DFT results

[ωB97M-V with measured sublimation enthalpies and rev-vdW-DF2's formation energy of the solid] reaction of gaseous TiCl4 with 4 Si2H6(g) to give solid TiSi2, 2 SiCl2(g), 4 H2(g) and 4 SiH4(g) (remark: this method missed its lab check): ΔH_r at 298 K = 0.62 eV